DFT results

Within HSE06 on r2SCAN geometries, an O atom (bonded to 1 Ga and 2 Zn at 1.86 to 2.00 Å) in low-density amorphous InGaZnO4 (5.53 g/cm³) (sample 5, generated by quenching, no defect introduced) (remark: such values missed their lab check; a learned potential made the glass) is found to have a nuclear quadrupole coupling constant C_Q of ¹⁷O of 3.43 MHz.